{"formula": "CuLi2N", "sg": "P3m1", "xc": "GGA-PBEsol", "formation enthalpy [eV/atom]": -0.2}